DFT results

We ran r²SCAN on PtPd3Y4 [Pmm2] and found that its DOS at the Fermi level is 0.66 per eV per atom.